DFT results

When nitrogen incorporated in place of oxygen in the amorphous Ga₂O₃ network (site: O, original bonds: O–Ga 1.90 Å, O–Ga 1.90 Å, O–Ga 1.98 Å) is calculated with HSE06 (remark: a learned potential made the glass; not checked against measurements, and a related check on crystals missed; one site in one model), the (-/+) defect level above the top of the valence band is 1.71 eV. When the complex formed by B on a lattice site and Cr at an interstitial site in elemental silicon-I (energetically preferred configuration in each charge state) is calculated with r2SCAN (remark: one charge would lose its carrier to a band), the (0/+) defect level above the top of the valence band is -0.05 eV, the dε(+1/0)/dP, referenced to the VBM is -2 meV/GPa and the pressure coefficient of the energy separation from the (+1/0) level up to the CBM is -16 meV/GPa. When As on Hf's site in monoclinic HfO2 (P21/c) (net spin 0 μB at charge +1 and 1 μB at charge 0) is calculated with r2SCAN (remark: one charge is never the lowest (negative U); this method missed its lab check), the (0/+) defect level above the top of the valence band is 1.91 eV and the (0/+) defect level below the bottom of the conduction band is 2.68 eV. We ran dielectric-dependent range-separated hybrid r2SCAN on Sn-site In in free-standing SnO single layer (remark: such values missed their lab check) and found that its (0/+) defect level above the top of the valence band is 1.41 eV, its (0/+) defect level below the bottom of the conduction band is 4.21 eV, its absolute (+1/0) transition level (vacuum level = 0) is -5.65 eV, its (-/0) defect level above the top of the valence band is 2.73 eV, its (-/0) defect level below the bottom of the conduction band is 2.89 eV and its absolute (0/-1) transition level (vacuum level = 0) is -4.33 eV. We ran r2SCAN+rVV10 on r2SCAN geometries on an extra In atom in borosilicate glass with four B to 15 Si (mean over cells' lowest sites) (remark: not checked against measurements; the glass is a bond-switching model; inside a band) and found that its (+/3+) defect level above the top of the valence band is -0.27 eV. When interstitial Ir in alpha-quartz SiO2 (P3221) (net spin 1 μB at charge +2 and 2 μB at charge +1, in a metastable form at charge +1) is calculated with DD-r2SCAN, the (+/2+) defect level above the top of the valence band is 4.10 eV and the (+/2+) defect level below the bottom of the conduction band is 6.48 eV. When Y-site Sr in C-type yttrium sesquioxide (Wyckoff 8a site, 6-fold coordinated by O, mean neighbour distance 2.28 Å) is calculated with HSE06 (remark: a lower state may be missing; the host's gap may be too narrow; not checked against measurements), the (-/0) defect level above the top of the valence band is 0.65 eV and the (-/0) defect level below the bottom of the conduction band is 5.00 eV. When the complex formed by Al-site Ge and Al-site Si in 2H-aluminium nitride (energetically preferred configuration in each charge state) is calculated with r2SCAN (remark: its two charges lie on unlike sites or axes; not checked against measurements), the (2-/0) defect level above the top of the valence band is 4.78 eV, the dε(0/-2)/dP, referenced to the VBM is 20 meV/GPa and the pressure coefficient of the energy separation from the (0/-2) level up to the CBM is 22 meV/GPa. We ran HSE06 on the complex formed by an O-site vacancy and an O-site vacancy in bixbyite diindium trioxide (energetically preferred configuration in each charge state) (remark: the pair may not be bound; its two charges lie on unlike sites or axes; not checked against measurements) and found that its (2+/4+) defect level above the top of the valence band is 1.51 eV. When Cr on La's site in hexagonal La2O3 (P-3m1) is calculated with DD-RSH-CAM (remark: less sure for a partly filled d or f shell; r2SCAN misplaces the host's 4f levels; the host's gap may be too wide; this method missed its lab check), the (-/0) defect level above the top of the valence band is 3.57 eV, the (-/0) defect level below the bottom of the conduction band is 2.71 eV, the (3-/-) defect level above the top of the valence band is 5.54 eV and the (3-/-) defect level below the bottom of the conduction band is 0.74 eV. We ran PBEsol on r2SCAN geometries on an Cu atom dissolved interstitially in amorphous La₂O₃ (energetically preferred site of each cell, arithmetic mean over cells) (remark: not checked against measurements; a learned potential made the glass) and found that its (+/2+) defect level above the top of the valence band is 0.23 eV. We ran dielectric-dependent range-separated hybrid r2SCAN on an interstitial sulfur atom inside an isolated WS₂ monolayer (2H polytype) with both in-plane lattice constants expanded by 2% (remark: the same atoms are lower as another defect; one charge is never the lowest in HSE06 (negative U); an unsure charge correction; such values missed their lab check) and found that its (2-/-) defect level above the top of the valence band is 2.49 eV, its (2-/-) defect level below the bottom of the conduction band is -0.07 eV and its absolute (-1/-2) transition level (vacuum level = 0) is -3.83 eV. We ran HSE06 on Ta at an interstitial site in 4H-carborundum (spin-polarized, total moment 1 μB at charge state 0 and 0 μB at charge state -1) and found that its (-/0) defect level above the top of the valence band is 2.75 eV and its (-/0) defect level below the bottom of the conduction band is 0.39 eV. When Mg-site As in rutile magnesium difluoride is calculated with DD-RSH-CAM (remark: an unsure finite-size correction; a charge may not be stable; the host's gap may be too wide), the (5-/4-) defect level above the top of the valence band is 13.07 eV and the (5-/4-) defect level below the bottom of the conduction band is 1.14 eV. We ran HISS on interstitial F in wurtzite GaN (P63mc) (net spin 0 μB at charge +1 and 1 μB at charge 0) (remark: one charge is never the lowest (negative U); this method missed its lab check) and found that its (0/+) defect level above the top of the valence band is 1.08 eV and its (0/+) defect level below the bottom of the conduction band is 2.98 eV. When C at an interstitial site in YAG (yttrium aluminium garnet) is calculated with r2SCAN with HSE06 band edges (remark: a lower state may be missing; a charge may not be stable; the host's gap may be too narrow), the (0/+) defect level above the top of the valence band is 3.95 eV, the (0/+) defect level below the bottom of the conduction band is 2.31 eV, the (-/0) defect level above the top of the valence band is 4.18 eV and the (-/0) defect level below the bottom of the conduction band is 2.08 eV.